DFT results

According to GGA-PBEsol, Hf on Si's site near Si on Co's site in Co1 Si2 (Fm$\bar{3}$m) (remark: not checked against measurements) has a formation energy relative to that of off-center Hf on Co's site of -0.46 eV.